DFT results

At the PBEsol level, Bi1 Fe1 La3 (#160) (ε$_{biax}$ = -1% in the (0001) plane) shows a DOS near E$_F$ (about ±0.2 eV) of 0.862 states/eV per atom, an E$_{strained}$ − E$_{unstrained}$ of 2.064 meV/atom and an average in-plane normal stress (+ tensile, − compressive) of -1.193 GPa. According to r2SCAN, RuCuNiAl3 (P3m1) has a DOS near E$_F$ (about ±0.2 eV) of 0.495 states/eV per atom, a direction-averaged ω$_p$ of 5.423 eV, a Drude ħω_p (ab-plane component) of 5.417 eV, a bare c-axis plasma frequency ω$_p$,c of 5.435 eV, a direction-averaged ρλ of 9.554 10⁻¹⁶ Ω m² and a ρ$_{0λ}$ within the basal plane of 9.532 10⁻¹⁶ Ω m². At the PBEsol level, ordered PbGe$_{0.5}$Sn$_{0.5}$ (#25) (external pressure of 4.5 GPa) shows a DOS near E$_F$ (about ±0.2 eV) of 0.208 states/eV per atom. At the optB88-vdW level, Nb1 Pt2 S2 Se4 (#156) shows a DOS near E$_F$ (about ±0.2 eV) of 0.314 states/eV per atom. According to rev-vdW-DF2, rhodium monophosphide (#63) has a DOS near E$_F$ (about ±0.2 eV) of 0.586 states/eV per atom and a mean Fermi speed of 3.684 10⁵ m/s. At the AM05 level, Mg1 Sc1 Sn2 (#123) shows a DOS near E$_F$ (about ±0.2 eV) of 0.526 states/eV per atom. At the r2SCAN+rVV10 level, ditantalum silicide (#140) (ε$_{biax}$ = -1.2% in the (110) plane) shows a DOS near E$_F$ (about ±0.2 eV) of 0.488 states/eV per atom. According to PBEsol, copper gallium diselenide (#156) has a DOS near E$_F$ (about ±0.2 eV) of 0.179 states/eV per atom and a mean Fermi speed of 2.711 10⁵ m/s. At the WC level, C1 Fe2 Ga2 Y1 (#123) ((001) plane strained biaxially by +3%, remaining dimensions unchanged) shows a DOS near E$_F$ (about ±0.2 eV) of 0.791 states/eV per atom. At the PBEsol level, L12 TaCo$_3$ (ε$_{biax}$ = +0.75% in the (001) plane) shows a DOS near E$_F$ (about ±0.2 eV) of 0.990 states/eV per atom, a mean Fermi speed of 2.521 10⁵ m/s, an E$_{strained}$ − E$_{unstrained}$ of 1.693 meV/atom and an average in-plane normal stress (+ tensile, − compressive) of 3.031 GPa. At the HSE06 level, O1 Ti6 (#162) (ε$_{biax}$ = +1% in the (11$\bar{2}$0) plane) shows a DOS near E$_F$ (about ±0.2 eV) of 0.466 states/eV per atom, an E$_{strained}$ − E$_{unstrained}$ of 2.573 meV/atom and an average in-plane normal stress (+ tensile, − compressive) of 2.793 GPa. At the PBEsol level, Ag4 Eu1 Sb2 (#166) (remark: doubtful) shows a DOS near E$_F$ (about ±0.2 eV) of 0.702 states/eV per atom. According to PBEsol, Ni3In (Pm-3m) (+2% uniaxial strain along [110], other dimensions held) has a DOS near E$_F$ (about ±0.2 eV) of 1.049 states/eV per atom, a mean Fermi speed of 2.268 10⁵ m/s, a spin polarization near the Fermi level of -47.79 %, a largest on-site spin moment of 0.257 Bohr magnetons, an E$_{strained}$ − E$_{unstrained}$ of 4.398 meV/atom and a uniaxial stress (+ tensile, − compressive) of 5.426 GPa. At the r2SCAN level, Ag2 Ga1 Y3 (#123) shows a DOS near E$_F$ (about ±0.2 eV) of 0.558 states/eV per atom. According to HSE06, Cu4 Ni1 Rh2 (#139) (remark: doubtful: the cell isn't fully relaxed) has a DOS near E$_F$ (about ±0.2 eV) of 0.295 states/eV per atom, a spin polarization near the Fermi level of -2.79 % and a largest on-site spin moment of 0.929 Bohr magnetons. At the LDA level, beta-CoGa (external pressure of 9 GPa) shows a DOS near E$_F$ (about ±0.2 eV) of 0.648 states/eV per atom and a mean Fermi speed of 2.836 10⁵ m/s. At the TASK level, NiTi (P21/m) (+1% uniaxial strain along [100]) shows a DOS near E$_F$ (about ±0.2 eV) of 0.459 states/eV per atom and a mean Fermi speed of 3.027 10⁵ m/s. According to mBEEF, B1 Cu4 P1 (#123) (cell parameters taken from Ni$_4$BP) has a DOS near E$_F$ (about ±0.2 eV) of 0.354 states/eV per atom. At the optB86b-vdW level, BaMg2PtSi (I4mm) shows a DOS near E$_F$ (about ±0.2 eV) of 0.457 states/eV per atom. At the HSE06 level, ordered SnS$_{0.5}$Se$_{0.5}$Te (#160) shows a DOS near E$_F$ (about ±0.2 eV) of 0.474 states/eV per atom. According to HSE06, Au1 Pt1 Rh1 Ti1 (#47) (cell parameters taken from ZrRhPtAu) has a DOS near E$_F$ (about ±0.2 eV) of 0.161 states/eV per atom and a mean Fermi speed of 4.260 10⁵ m/s. According to HSE06, Ge1 Si1 W1 (#189) has a DOS near E$_F$ (about ±0.2 eV) of 0.441 states/eV per atom. At the LDA level, Cu1 Ga1 W2 (#47) shows a DOS near E$_F$ (about ±0.2 eV) of 0.520 states/eV per atom. According to HSE06, As3 S1 Sc4 (#65) ((001) plane strained biaxially by +2%, remaining dimensions unchanged) has a DOS near E$_F$ (about ±0.2 eV) of 0.216 states/eV per atom, an E$_{strained}$ − E$_{unstrained}$ of 10.96 meV/atom and an average in-plane normal stress (+ tensile, − compressive) of 4.251 GPa.